Calculated properties

## ordered AlAs0.4Sb0.6 (R3m)
r²SCAN results
ρ: 4.027 g cm⁻³
average nearest-neighbor distance: 2.547 angstrom
unit-cell parameter a: 4.229 angstrom
unit-cell parameter c: 51.91 angstrom
mean Al-site bond distance (CN = 4): 2.594 angstrom

## PdAuCu2In8 (I4/mmm)
r²SCAN results
ρ: 8.589 g cm⁻³
average nearest-neighbor distance: 2.745 angstrom
mean Pd-site bond distance (CN = 8): 2.769 angstrom

## TiSe2 (titanium diselenide) (C2/m)
HSE results
ρ: 4.503 g cm⁻³
average nearest-neighbor distance: 2.434 angstrom
unit-cell parameter a: 15.29 angstrom
unit cell dimension b: 5.003 angstrom
unit-cell parameter c: 8.267 angstrom
conventional unit-cell parameter β: 106.3 degrees
experimental value: TiSe2 (hexagonal, P-3m1): density = 5.26 g/cm³

## Y2Pb (P4/nmm)
r²SCAN results
ρ: 7.153 g cm⁻³
average nearest-neighbor distance: 3.204 angstrom
unit-cell parameter a: 4.580 angstrom
unit-cell parameter c: 8.522 angstrom
mean Pb-site bond distance (CN = 9): 3.287 angstrom

## As2O3 (diarsenic trioxide) (P6_3mc)
GGA-PBEsol results
ρ: 5.479 g cm⁻³
average nearest-neighbor distance: 1.874 angstrom
unit-cell parameter a: 6.975 angstrom
unit-cell parameter c: 5.692 angstrom
mean first-shell distance at the As site: 2.262 angstrom
experimental value: As2O3 (amorphous): density = 3738 kg/m³, or 3.738 g/cm³ (298 K)

## Cd4BeSTe4 (R3m)
r²SCAN results
ρ: 5.429 g cm⁻³
average nearest-neighbor distance: 2.634 angstrom
unit-cell parameter a: 4.407 angstrom
unit-cell parameter c: 54.62 angstrom
mean Be-site bond distance (CN = 4): 2.585 angstrom

## Co2Ni2AlSn (Pmc2_1)
GGA-PBEsol results
ρ: 8.591 g cm⁻³
average nearest-neighbor distance: 2.449 angstrom
unit-cell parameter a: 3.837 angstrom
unit cell dimension b: 7.564 angstrom
unit-cell parameter c: 5.075 angstrom
mean Al-site bond distance (CN = 10): 2.517 angstrom

## Mn3Bi (Cmcm)
r²SCAN results
ρ: 7.966 g cm⁻³
average nearest-neighbor distance: 2.813 angstrom
unit-cell parameter a: 4.167 angstrom
unit cell dimension b: 17.93 angstrom
unit-cell parameter c: 4.171 angstrom
mean Bi-site bond distance (CN = 9): 2.982 angstrom

## Fe5Co6Ga (Cmmm)
GGA-PBEsol results
ρ: 8.774 g cm⁻³
average nearest-neighbor distance: 2.413 angstrom
unit-cell parameter a: 3.973 angstrom
unit cell dimension b: 11.94 angstrom
unit-cell parameter c: 5.606 angstrom
mean Fe-site bond distance (CN = 8): 2.428 angstrom

## ordered IrAl0.5In0.5 (P-3m1)
r²SCAN results
ρ: 14.31 g cm⁻³
average nearest-neighbor distance: 2.575 angstrom
unit-cell parameter a: 4.396 angstrom
mean Ir-site bond distance (CN = 14): 2.890 angstrom

## rocksalt indium monotelluride, +1% uniaxial strain along [110]
r²SCAN results
ρ: 6.634 g cm⁻³
average nearest-neighbor distance: 3.105 angstrom
minimum distance from Te to its nearest neighbors: 3.105 angstrom
largest Te–ligand distance in the first coordination shell: 3.126 angstrom
⟨ε⊥⟩: -0.343 %
experimental value: unstrained InTe (tetragonal, I4/mcm): density = 6.29 g/cm³

## Rh2Cu7 (Fmmm)
GGA-PBEsol results
ρ: 10.09 g cm⁻³
average nearest-neighbor distance: 2.515 angstrom
unit-cell parameter a: 3.668 angstrom
unit cell dimension b: 10.67 angstrom
unit-cell parameter c: 10.95 angstrom
mean Cu-site bond distance (CN = 12): 2.558 angstrom

## CrMo7 (P4/mmm)
r²SCAN results
ρ: 9.882 g cm⁻³
average nearest-neighbor distance: 2.696 angstrom
unit-cell parameter a: 4.412 angstrom
unit-cell parameter c: 6.248 angstrom
mean Cr-site bond distance (CN = 8): 2.688 angstrom

## ordered LiCNTe0.5Se0.5 (P3m1)
r²SCAN results
ρ: 2.174 g cm⁻³
average nearest-neighbor distance: 1.544 angstrom
unit-cell parameter a: 4.612 angstrom
unit-cell parameter c: 22.60 angstrom
mean first-shell distance at the Li site: 1.931 angstrom

## rock-salt YAs (Fm-3m)
GGA-PBEsol results
ρ: 5.723 g cm⁻³
average nearest-neighbor distance: 2.875 angstrom
unit-cell parameter a: 5.750 angstrom
mean Y-site bond distance (CN = 6): 2.875 angstrom
experimental value: density = 5.59 g/cm³ (cubic), a = 5.786 Å (NaCl type)

## Zr2C (P-3m1)
r²SCAN results
ρ: 6.165 g cm⁻³
average nearest-neighbor distance: 2.303 angstrom
unit-cell parameter a: 3.331 angstrom
unit-cell parameter c: 5.452 angstrom
mean Zr-site bond distance (CN = 3): 2.303 angstrom

## WNi3 (P21/m)
r²SCAN results
ρ: 12.87 g cm⁻³
average nearest-neighbor distance: 2.502 angstrom
unit-cell parameter a: 4.428 angstrom
unit cell dimension b: 5.013 angstrom
unit-cell parameter c: 8.507 angstrom
conventional unit-cell parameter β: 100.5 degrees

## Co5NiAl6 (Cmmm)
r²SCAN results
ρ: 6.296 g cm⁻³
average nearest-neighbor distance: 2.443 angstrom
unit-cell parameter a: 4.005 angstrom
unit cell dimension b: 12.01 angstrom
unit-cell parameter c: 5.649 angstrom
mean Co-site bond distance (CN = 8): 2.449 angstrom

## Re3Ir (Pm-3m), +2% biaxial strain in the (001) plane
r²SCAN results
ρ: 21.04 g cm⁻³
average nearest-neighbor distance: 2.739 angstrom
minimum distance from Re to its nearest neighbors: 2.739 angstrom
largest Re–ligand distance in the first coordination shell: 2.794 angstrom
strain perpendicular to the (001) plane: -2.065 %

## Mo3Se3S2Te (Cm)
r²SCAN+D3(BJ) results
ρ: 6.502 g cm⁻³
average nearest-neighbor distance: 2.480 angstrom
unit-cell parameter a: 5.709 angstrom
unit cell dimension b: 9.891 angstrom
unit-cell parameter c: 6.777 angstrom
conventional unit-cell parameter β: 107.0 degrees

## Ir3Pt4 (Imm2)
r²SCAN results
ρ: 21.73 g cm⁻³
average nearest-neighbor distance: 2.717 angstrom
unit-cell parameter a: 2.765 angstrom
unit cell dimension b: 3.876 angstrom
unit-cell parameter c: 19.35 angstrom
mean Pt-site bond distance (CN = 12): 2.766 angstrom

## In3Ga4N4As3 (R3m)
r²SCAN results
ρ: 6.002 g cm⁻³
average nearest-neighbor distance: 2.159 angstrom
unit-cell parameter a: 3.670 angstrom
unit-cell parameter c: 64.35 angstrom
mean N-site bond distance (CN = 4): 2.163 angstrom

## Sr2Pb2SiGe (Imma)
GGA-PBEsol results
ρ: 6.489 g cm⁻³
average nearest-neighbor distance: 3.114 angstrom
unit-cell parameter a: 6.679 angstrom
unit cell dimension b: 6.682 angstrom
unit-cell parameter c: 15.83 angstrom
mean Pb-site bond distance (CN = 4): 3.092 angstrom

## FeAsP (P2/m)
HSE results
ρ: 6.627 g cm⁻³
average nearest-neighbor distance: 2.282 angstrom
unit-cell parameter a: 5.052 angstrom
unit cell dimension b: 2.764 angstrom
unit-cell parameter c: 5.806 angstrom
conventional unit-cell parameter β: 91.26 degrees

## ordered ScSbSe1.5Te1.5 (Pm)
r²SCAN results
remark: doubtful: the cells may differ in a second way, such as a distortion that only some of them made, so their differences needn't come from the stated change
ρ: 5.339 g cm⁻³
average nearest-neighbor distance: 2.750 angstrom
unit-cell parameter a: 7.048 angstrom
unit cell dimension b: 4.087 angstrom
unit-cell parameter c: 10.60 angstrom
conventional unit-cell parameter β: 103.9 degrees

## ordered Zn0.75Cd0.25Se (Cm)
HSE results
ρ: 5.275 g cm⁻³
average nearest-neighbor distance: 2.491 angstrom
unit-cell parameter a: 15.22 angstrom
unit cell dimension b: 4.098 angstrom
unit-cell parameter c: 7.119 angstrom
conventional unit-cell parameter β: 117.7 degrees

## HfCr3N2 (P4mm)
r²SCAN results
remark: doubtful
ρ: 8.736 g cm⁻³
average nearest-neighbor distance: 2.061 angstrom
unit-cell parameter a: 3.078 angstrom
unit-cell parameter c: 7.272 angstrom
mean first-shell distance at the Cr site: 2.125 angstrom

## Pb2CdSnTe4 (I4/mmm)
r²SCAN results
ρ: 7.368 g cm⁻³
average nearest-neighbor distance: 3.133 angstrom
unit-cell parameter a: 6.404 angstrom
unit-cell parameter c: 25.41 angstrom

## Mn2CrTe6 (C2/m)
r²SCAN+rVV10 results
ρ: 6.475 g cm⁻³
average nearest-neighbor distance: 2.702 angstrom
unit-cell parameter a: 13.85 angstrom
unit cell dimension b: 3.897 angstrom
unit-cell parameter c: 9.029 angstrom
conventional unit-cell parameter β: 102.5 degrees

## Ba2PtO2F2 (I4/mmm)
r²SCAN results
ρ: 7.366 g cm⁻³
average nearest-neighbor distance: 2.390 angstrom
unit-cell parameter a: 4.147 angstrom
mean Pt-site bond distance (CN = 4): 2.073 angstrom

## InGa3Sb3As (R3m)
r²SCAN results
ρ: 5.504 g cm⁻³
average nearest-neighbor distance: 2.606 angstrom
unit-cell parameter a: 4.339 angstrom
unit-cell parameter c: 42.43 angstrom
mean Sb-site bond distance (CN = 4): 2.672 angstrom

## SrCoGaO6 (P-31m)
r²SCAN results
ρ: 4.510 g cm⁻³
average nearest-neighbor distance: 1.948 angstrom
unit-cell parameter a: 4.901 angstrom
unit-cell parameter c: 11.05 angstrom